{"formula": "Mg₅Au₆Ga", "sg": "C2/m, #12", "xc": "MGGAC", "remark": "doubtful", "density of states within about 0.4 eV of the Fermi energy [states/eV per atom]": 0.313}
{"formula": "CrB-type manganese monoboride", "case": "Rh-for-Mn substitution (Rh_Mn), site fraction 1/12", "xc": "r2SCAN meta-GGA", "density of states within about 0.4 eV of the Fermi energy [states/eV per atom]": 0.377, "near-EF spin polarization [%]": 0.51, "net spin magnetisation per cell [μB]": 24.75, "largest single-site spin moment (m_max) [μB]": 2.409}
{"formula": "Hf₂Ti₂VSe₁₀", "case": "As-for-Se substitution (As_Se) (next to 1 Hf and 2 Ti) in a sheet, x_As = 5%", "xc": "rMS-RPBEl", "density of states within about 0.4 eV of the Fermi energy [states/eV per atom]": 0.269}
{"formula": "Al₄Zr₂C₅", "sg": "R3̄m, #166", "case": "N-for-C substitution (N_C) (next to 5 Al), site fraction 1/15", "xc": "TM", "density of states within about 0.4 eV of the Fermi energy [states/eV per atom]": 0.108}
{"formula": "Nb₃Mo₉S₆As₂Se₁₆", "sg": "Cm, #8", "case": "large pair separation", "xc": "r2SCAN meta-GGA", "density of states within about 0.4 eV of the Fermi energy [states/eV per atom]": 0.425}
{"formula": "CaLa₆Te₈", "sg": "I4/mmm, #139", "xc": "r2SCAN+SOC", "remark": "doubtful", "density of states within about 0.4 eV of the Fermi energy [states/eV per atom]": 0.449}
{"formula": "Ca₃NTe", "sg": "Pm3̄m, #221", "xc": "DFT (PBEsol)", "density of states within about 0.4 eV of the Fermi energy [states/eV per atom]": 0.467}
{"formula": "Ti₃AlC", "sg": "Pm3̄m, #221", "xc": "DFT (PBEsol)", "density of states within about 0.4 eV of the Fermi energy [states/eV per atom]": 0.655}
{"formula": "HfNb₃WC₅", "sg": "R3m, #160", "xc": "rev-vdW-DF2", "density of states within about 0.4 eV of the Fermi energy [states/eV per atom]": 0.329}
{"formula": "AuSeO₄", "sg": "I4̄, #82", "xc": "r2SCAN meta-GGA", "remark": "doubtful: the average over energy may be far from the value at the Fermi level itself, and can even change the other way", "density of states within about 0.4 eV of the Fermi energy [states/eV per atom]": 0.464}
{"formula": "Ti2MoBi", "sg": "P4/mmm", "case": "neutral Bi vacancy, 32-atom cell", "xc": "DFT (PBEsol)", "density of states within about 0.4 eV of the Fermi energy [states/eV per atom]": 0.734}
{"formula": "TiAl2", "sg": "Cmmm", "case": "Ru substituting for Al (site 1 of 3), 1 in 24", "xc": "rev-vdW-DF2", "density of states within about 0.4 eV of the Fermi energy [states/eV per atom]": 0.553}